Calculated properties

## MgGeF4 [Amm2]
HISS results
calculated band gap: 5.84 eV

## Ni₂Y₂CSi₂ [#12], at 1.5 GPa
r²SCAN results
density of states within about 0.2 eV of the Fermi level: 0.597 states/eV per atom

## VMoSi2C4 [P3m1]
PET-OMat-S (machine-learned potential) results
shear modulus (Hill average): 83.42 GPa
Young's modulus (Hill average): 220.0 GPa
elastic constant C11: 327.8 GPa
elastic constant C12: 119.8 GPa
elastic constant C13: 134.6 GPa
elastic constant C33: 397.6 GPa

## MoHfN₂ [#149]
PET-OMat-S (machine-learned potential) results
remark: without LO-TO splitting
highest zone-center phonon: 573 cm⁻¹